Simulation summary

AlGaIn2P4 (Cm), V_P[0] (site 5 of 8), 32-atom cell, from the pure elements; PBEsol (remark: doubtful); E_form: 2.21 eV
rock-salt AgCl, V_Cl[0], 32-atom cell, Ag-rich; PET-OMat-S (machine-learned potential); E_form: 0.45 eV
TiWSi2 (Imm2), O_i[0], 32-atom cell, from the pure elements; PBE; E_form: -0.57 eV
rock-salt InTe, O_i[0], 32-atom cell, In-rich; PBEsol; E_form: -0.75 eV
Al6P2AsSb3 (Pmm2), V_Sb[0] (site 3 of 3), 48-atom cell, from the pure elements; PBEsol; E_form: 2.73 eV
MnSe (P-3m1), V_Se[0], 36-atom cell, Se-rich; PET-OMat-S (machine-learned potential); E_form: 2.71 eV
ZnMgO2 (P-4m2), V_O[0], 32-atom cell, from the pure elements; PBE; E_form: 4.71 eV
HfSiC2 (R3m), Si_Hf[0], 28-atom cell, from the pure elements; PET-OMat-S+D3(BJ) (machine-learned potential); E_form: -0.13 eV
Rb2O6IBr (R3m), neutral O interstitial, 30-atom cell, from the pure elements; r2SCAN+rVV10 (remark: doubtful: it includes the strain energy of another functional's geometry); E_form: 1.60 eV
HfZrCN (R3m), neutral Hf-on-Zr antisite, 28-atom cell, from the pure elements; PBE; E_form: -0.11 eV
TiZrSi4 (Amm2), V_Si[0] (site 2 of 4), 30-atom cell, from the pure elements; PW91 (remark: doubtful: it includes the strain energy of another functional's geometry); E_form: 0.77 eV
MoW2Ge2Si4 (Cm), Si_W[0] (next to 10 Si), 27-atom cell, from the pure elements; PBE (remark: doubtful: it includes the strain energy of another functional's geometry); E_form: 4.81 eV
Cd7S5Se2 (R3m), V_Cd[0] (site 4 of 7), 42-atom cell, from the pure elements; r2SCAN+rVV10 (remark: doubtful: it includes the strain energy of another functional's geometry); E_form: 4.67 eV
MoTaTe4 (P-6m2), neutral Te interstitial, 24-atom cell, from the pure elements; PBE (remark: doubtful: it includes the strain energy of another functional's geometry); E_form: 3.59 eV
Al5Ni2 (C2/m), V_Al[0] (next to 10 Al and 2 Ni), 28-atom cell, Ni-rich; optB88-vdW (remark: doubtful: it includes the strain energy of another functional's geometry); E_form: 0.11 eV
Al2Ga3P5 (Cm), V_Ga[0] (site 1 of 3), 30-atom cell, from the pure elements; PBE; E_form: 4.33 eV